{"formula": "Ta–O bond cleavage in TaO(OH)2-OTaO(OH)2 (a cluster model of Ta2O5) by H3PO4 in aqueous solution", "case": "with 1 additional explicit H₂O, etchant 1 mol/L, path beginning with the incoming ligand binding to the metal", "xc": "r2SCAN-D4/SMD//B3LYP-D4", "remark": "this method missed its lab check; the change with temperature is unreliable; the metal has fewer neighbors than in many solids, so may react far more easily than its film; the metal may hold too few waters; ωB97M-V's barriers on metals are below measured ones; forms with a further bridge, which can be much lower, were left out", "base-10 logarithm of the per-bond Eyring rate in s⁻¹ at 80 °C and an etchant concentration of 1 mol L⁻¹": 3.9, "base-10 logarithm of the per-bond Eyring rate in s⁻¹ at 160 °C and an etchant concentration of 1 mol L⁻¹": 5.5}
{"formula": "the aqueous oxidation of the Ge-Ge bond of GeH(GeH3)(OH)-GeH3 (a cluster model of germanium) by H2SO5", "case": "3 further explicit waters, etchant at 1 mol/L, its parts already together, multistep oxidation", "xc": "PBE0-D3(BJ)/SMD//B3LYP-D4", "remark": "this method missed its lab check; the change with temperature is unreliable; B3LYP-D4 and ωB97M-V disagree, so the saddle may be misplaced; ωB97M-V's barriers for Ge and SiGe are far above those from measured etch rates", "log10 of the reaction rate per bond in 1/s from the Eyring equation at 80 °C with the preassociated etchant complex at 1 M": -1.7, "log10 of the reaction rate per bond in 1/s from the Eyring equation at 130 °C with the preassociated etchant complex at 1 M": -0.9}
{"formula": "the aqueous cleavage of the Si-O bond of Si(OH)F2-OSiH3 (a cluster model of SiO2) by acid hydrolysis with H3O⁺", "case": "2 further explicit waters, etchant at 1 mol/L, associative path", "xc": "PBE0-D3(BJ)/SMD//B3LYP-D4", "remark": "this method missed its lab check; the change with temperature is unreliable; probably too high, as the hydronium must stay beside the bond", "base-10 logarithm of the per-bond Eyring rate in s⁻¹ at 80 °C and an etchant concentration of 1 mol L⁻¹": 0.1, "base-10 logarithm of the per-bond Eyring rate in s⁻¹ at 160 °C and an etchant concentration of 1 mol L⁻¹": 0.7}
{"formula": "hydrolysis of the Al–N bond in the AlN cluster model Al(OH)2(H2O)-NHAl(OH)2(H2O) by H2O in aqueous solution", "case": "+3 explicit H2O, pure H2O, hydrolysis", "xc": "PBE0-D3(BJ)/SMD//B3LYP-D4", "remark": "this method missed its lab check; the change with temperature is unreliable; the metal has fewer neighbors than in many solids, so may react far more easily than its film; the metal may hold too few waters; ωB97M-V's barriers on metals are below measured ones; forms with a further bridge, which can be much lower, were left out", "lg(k/s⁻¹) per bond from Eyring theory in pure H2O at 80 °C": 5.2, "lg(k/s⁻¹) per bond from Eyring theory in pure H2O at 160 °C": 5.0}
{"formula": "aqueous-phase In–O bond scission by HF2⁻ in the indium silicate model cluster [In(OH)3-OSi(OH)3]⁻", "case": "with 3 extra explicit water molecules and 1 M etchant, route where the new group first attaches to the metal", "xc": "ωB97M-V/C-PCM//B3LYP-D4", "remark": "this method missed its lab check; the change with temperature is unreliable; continuum solvation is poor at so high a charge; the metal has fewer neighbors than in many solids, so may react far more easily than its film; the metal may hold too few waters; ωB97M-V's barriers on metals are below measured ones; forms with a further bridge, which can be much lower, were left out", "base-10 logarithm of the per-bond Eyring rate in s⁻¹ at 80 °C and an etchant concentration of 1 mol L⁻¹": 8.6}
{"formula": "the aqueous cleavage of the Si-O bond of SiH3-OSiH3 (a cluster model of hydrogen silsesquioxane) by OH⁻", "case": "3 further explicit waters, etchant at 1 mol/L, associative path", "xc": "r2SCAN-D4/SMD//B3LYP-D4", "remark": "this method missed its lab check; the change with temperature is unreliable", "base-10 logarithm of the per-bond Eyring rate in s⁻¹ at 80 °C and an etchant concentration of 1 mol L⁻¹": 7.2}
{"formula": "hydrolytic Si–N scission mediated by aqueous H3PO4 in a Si(NHSiH3)2(NH2)-NH2 cluster representing silicon nitride", "case": "extra explicit waters: 3, etchant: 1 M, mechanism: associative", "xc": "PBE0-D3(BJ)/SMD//B3LYP-D4", "remark": "this method missed its lab check; the change with temperature is unreliable; another of the molecules may react from a side branch more easily; ωB97M-V's Si-N barriers are far below those from measured etch rates", "base-10 logarithm of the per-bond Eyring rate in s⁻¹ at 80 °C and an etchant concentration of 1 mol L⁻¹": 5.1, "base-10 logarithm of the per-bond Eyring rate in s⁻¹ at 160 °C and an etchant concentration of 1 mol L⁻¹": 6.4}
{"formula": "the aqueous cleavage of the Si-O bond of Si(OH)3-OZr(OH)3 (a cluster model of a silicate of Zr) by water (helped by H3PO4)", "case": "3 further explicit waters, etchant at 1 mol/L, associative path", "xc": "PBE0-D3(BJ)/SMD//B3LYP-D4", "remark": "this method missed its lab check; the metal has fewer neighbors than in many solids, so may react far more easily than its film; the metal may hold too few waters; forms with a further bridge, which can be much lower, were left out", "base-10 logarithm of the per-bond Eyring rate in s⁻¹ at 25 °C and an etchant concentration of 1 mol L⁻¹": -1.5}